Calculated properties

DFT (PBEsol) run on PbGaAlSe4 (P4/nbm) finished: formation energy = -0.67 eV per atom
MACE-MPA-0 (machine-learned potential) run on La2Ir (Pnnm) finished: formation energy = -0.63 eV per atom
r2SCAN+D3(BJ) run on ZrTa3Si3GeTe4 (Cm) finished: formation energy = -0.52 eV per atom
HSE06 hybrid DFT run on Rb4ZnSb2 (R-3m) finished: formation energy = -0.49 eV per atom
SCAN run on Si5GeSn4 (I-4m2) finished: formation energy = 0.19 eV per atom
PET-OMat-S (machine-learned potential) run on Ni4InSn7 (Amm2) finished: formation energy = -0.15 eV per atom
DFT (PBEsol) run on Ti3GaAl2 (Cmmm) finished: formation energy = -0.45 eV per atom
PET-OMat-S (machine-learned potential) run on antiperovskite Sc3SnC finished: formation energy = -0.81 eV per atom
DFT (PBEsol) run on MnTlSn (I4mm) finished: formation energy = 0.34 eV per atom
DFT-LDA run on PdAg3 (P63/mmc) finished: formation energy = -0.04 eV per atom
SOGGA run on IrAu3 (I4/mmm) finished: formation energy = 0.36 eV per atom
r2SCAN+D3(BJ) run on LiSnAs (R-3m) (remark: doubtful: it includes the strain energy of another functional's geometry) finished: formation energy = -0.45 eV per atom
SCAN run on InYSn2 (P4/mmm) finished: formation energy = -0.54 eV per atom
DFT (PBEsol) run on Ti2RuCu (P4/mmm) finished: formation energy = -0.38 eV per atom
r2SCAN meta-GGA run on SnGe4 (R3m) finished: formation energy = 0.05 eV per atom
HSE06 hybrid DFT run on BaSrNi2Si2 (P4mm) finished: formation energy = -0.48 eV per atom
r2SCAN meta-GGA run on Hg6SSeTe4 (P3m1) finished: formation energy = -0.18 eV per atom
HSE06 hybrid DFT run on Ti6AuPd (Pm-3) finished: formation energy = -0.35 eV per atom
MACE-MPA-0+D3(BJ) (machine-learned potential) run on Mg5OSe4 (I-4m2) finished: formation energy = -1.46 eV per atom
MS0 run on La2CdSi (Fm-3m) finished: formation energy = -0.38 eV per atom
vdW-DF run on Ga4SSe3Te2 (R3m) (remark: doubtful: it includes the strain energy of another functional's geometry) finished: formation energy = -0.29 eV per atom
DFT-LDA run on ZrMoSe4 (P-6m2) finished: formation energy = -0.89 eV per atom
PET-OMAD-S (machine-learned potential) run on Sc4AsSb2Bi (P2/m) finished: formation energy = -1.01 eV per atom
r2SCAN meta-GGA run on InGa2AlN2As2 (Cm) finished: formation energy = -0.39 eV per atom
r2SCAN+rVV10 run on Mo6AlGe (Pm-3) finished: formation energy = -0.23 eV per atom
DFT (PBEsol) run on Na2HfBrI5 (I4mm) finished: formation energy = -1.25 eV per atom
HSE06 hybrid DFT run on CsKHgF6 (P3m1) finished: formation energy = -1.68 eV per atom
MACE-MPA-0 (machine-learned potential) run on BaSr3Hf4O12 (P4/mmm) finished: formation energy = -3.52 eV per atom
rVV10 run on Ge2SO3 (Cm) finished: formation energy = -1.14 eV per atom
DFT-LDA run on KHBrI (Pm) finished: formation energy = -1.12 eV per atom
HSE06 hybrid DFT run on Zr2Zn (P63/mmc) finished: formation energy = -0.10 eV per atom
r2SCAN meta-GGA run on LaLu3N2Se2F2 (Cm) finished: formation energy = -2.59 eV per atom